amorphous In-Ga-Zn oxide (In:Ga:Zn = 2:1:1), In atom (bonded to 5 O; 2.97 Å from the defect) at an O vacancy holding two H (charge 0; as two H on metals; the missing O was bonded to 2 Ga and 1 Zn; nearest metals Ga at 1.9 Å, Zn at 1.9 Å, Ga at 2.2 Å, Ga at 2.8 Å and In at 3.6 Å) by DFT-r2SCAN (remark: such values missed their lab check, which had only other elements; a learned potential made the glass; includes a lasting rearrangement of the glass) -> ¹¹⁵In NMR quadrupolar coupling parameter C_Q 188 MHz, asymmetry ηQ of the quadrupole coupling tensor 0.42
aluminum (space group Fm-3m), Cu–Cu solute pair (both atoms on Al lattice sites), 108-site supercell, 4.86 Å apart, on lattice sites 4.88 Å apart, sharing 2 host neighbours by DFT-r2SCAN (remark: this method missed its lab check on indium's pairs in Cu and Ag; may not be converged with the k-mesh) -> binding energy (positive for attraction) -0.005 eV
alpha-quartz SiO2 (space group P3221), Zn migration by the interstitial mechanism, path: the lowest for long-range travel along one line, charge +2 by DFT-r2SCAN (remark: not checked against measurements) -> energy barrier to migration with the cell volume changed hydrostatically by -1.5% 0.066 eV, energy barrier to migration with the cell volume changed hydrostatically by +1.5% 0.081 eV, Em at -2% biaxial (001) in-plane strain 0.076 eV, Em at +2% biaxial (001) in-plane strain 0.072 eV, activation energy for migration in the most favorable orientation, uniaxially stressed along [100] to -1% strain 0.055 eV, activation energy for migration in the most favorable orientation, uniaxially stressed along [100] to +1% strain 0.084 eV
defect of charge +2 consisting of holes self-trapped as a peroxide in a loosely packed amorphous InGaZnO4 network of density 5.53 g/cm³, on atoms within a few Å of an O site at the top of the valence band, originally bonded to Ga at 1.83 Å, Zn at 1.90 Å, Zn at 1.91 Å by HISS (remark: a learned potential made the glass; not checked against measurements, and a related check on crystals missed; one site in one model) -> E_CBM - E(0/+2) 2.48 eV, E(0/+2) - E_VBM 1.09 eV
clean silicon (001) 2×1 surface with one carbon atom in the nearest like top-layer site not bonded to the site, reaction BH3(g) → BH2* + H* (dissociative adsorption) at the two atoms of one dimer (bare Si and bare Si), 2.36 nm² cell by rev-vdW-DF2//r2SCAN+rVV10 (remark: not checked against measurements) -> reactant adsorption energy (negative if bound) -1.97 eV, energy of the product relative to the separated reactants -1.95 eV
monoclinic HfO2 (space group P21/c), interstitial H next to interstitial O, charge -1, C1 symmetry, local vibrational mode: the highest of 3, mainly a stretch of O-H by DFT-r2SCAN (remark: the neighbours' giving way would lower it by roughly 2%) -> anharmonic fundamental wavenumber without mode coupling 3447 cm-1, anharmonic first-overtone frequency 6678 cm-1, anharmonic fundamental frequency with H replaced by D 2549 cm-1, anharmonic isotopic frequency ratio ν_H/νD 1.352, (ν_anh − ν_harm)/ν_harm -5.6 %
unsupported 6-cation-layer ZrO2 (100) slab cleaved from the antipolar Pbca phase, indexed on a 10.1 × 5.3 × 5.1 Å cell, with 1 × (O replaced by NH) on each face per 27 Å² cell by r2SCAN+rVV10 (remark: not checked against measurements; sensitive to the arrangement of H) -> magnitude of the vacuum potential step across the slab 0.00 eV, shift in bulk-based ionization potential from the bare-slab value (averaged over both surfaces) -0.84 eV
Cu(C2H5)* → Cu* + C2H5* on the Cu(111) surface by rev-vdW-DF2 (remark: this method missed its lab check) -> reaction barrier measured from the adsorbed reactant 0.53 eV
dissociative (e,2e) ionization of gas-phase PtCl2(CO) to CO⁺ and neutral PtCl2 by ωB97M-V//ωB97X-D3(BJ) (remark: not checked against measurements) -> thermochemical threshold Eth(0 K) 15.71 eV
SiH3 adsorbed on Mo(321) by rev-vdW-DF2 -> adsorbate net charge from Bader charge analysis -0.60 e, adsorption-induced work function change at a coverage of one adsorbate per 1.11 nm² 0.08 eV, highest harmonic wavenumber of the adsorbate 2054 cm-1
isolated neutral Y–Sn diatomic system, lowest electronic state found, classical scattering by the repulsive part of the potential, Sn striking Y at rest, by laboratory energy by scalar-relativistic r2SCAN (remark: not checked against measurements) -> stopping cross section due to elastic nuclear collisions at 234 eV 617 eV Å², stopping cross section due to elastic nuclear collisions at 701 eV 1140 eV Å², stopping cross section due to elastic nuclear collisions at 2335 eV 2110 eV Å², stopping cross section due to elastic nuclear collisions at 7006 eV 3360 eV Å²
Sc(SH)(g) dissociating to Sc(g) and SH(g) by CCSD(T)//ωB97X-D3(BJ) (remark: not checked against measurements; a ground state's spin is unsure) -> bond dissociation energy at 0 K 3.18 eV
B-doped wurtzite AlN with B on 8.33% of cation sites, (0001) film at +1% biaxial strain, one quasi-random Al44B4N48 cell, uniform polarization reversal through the layered hexagonal structure by HSE06 on r2SCAN+rVV10 geometries -> computed band gap Eg (at the transition state) 4.8 eV
germanium (space group Fd-3m), ordered alloy formed by replacing 1 out of every 16 Ge atoms with Pb, neutral Ge15Pb cell of symmetry F-43m, in tension along [111], other stresses relaxed by DFT-r2SCAN -> volume change at 15% tensile strain 11.4 %, volume change at 16.5% tensile strain 12.4 %, volume change at 17.5% tensile strain 13.1 %, volume change at 18.8% tensile strain 14.2 %, volume change at 20% tensile strain 14.6 %
Pd(acac)2 on a hydroxylated α-Al2O3(0001) slab with 15.3 nm⁻² bridging OH, coverage 0.73 per nm², intact by rev-vdW-DF2//r2SCAN+rVV10 (remark: not checked against measurements) -> adsorption energy (negative if bound) -1.41 eV
*SiH2I → *SiHI + *H on NiSi2(111) (Si-terminated) by harmonic transition-state theory on RPBE//rev-vdW-DF2 -> decadic logarithm of the forward rate coefficient in s⁻¹ at 200 °C 5.1, decadic logarithm of the forward rate coefficient in s⁻¹ at 300 °C 6.3, decadic logarithm of the forward rate coefficient in s⁻¹ at 400 °C 7.2, log10 kb (s⁻¹ per site, unit coverages) at 300 °C 7.4